Calculated properties

compound  case  theory  remark  zero-point energy [eV]
gaseous Hf(NHMe)(NMe2)3⁻  doublet, anion of: tris(dimethylamido)(methylamido)hafnium  ωB97X-D3(BJ)  the ion is at best metastable  8.069
gaseous GaCl2(hfac)  name: dichloro(hexafluoroacetylacetonato)gallium  ωB97X-D3(BJ)  -  1.943
gaseous GeH3(hmds)⁻  doublet, anion of: (bis(trimethylsilyl)amino)germane  ωB97X-D3(BJ)  the ion is at best metastable  6.775
gaseous Zr(NHtBu)(OMe)3⁻  doublet, anion of: (tert-butylamido)trimethoxozirconium  ωB97X-D3(BJ)  the ion is at best metastable  7.071